Computed values

Formula  Symmetry  Theory  Calculated band gap Eg [eV]
CuAl₂S₃Br  No. 8  hybrid DFT (HSE06)  3.08
CuMn2InS4  I-42m  B3LYP  2.59